Simulation summary

weberite-type La$_3$TaO$_7$ [Cmcm], [100] axis strained uniaxially by +1% | r²SCAN (remark: without LO-TO splitting) | highest zone-center phonon: 847 cm⁻¹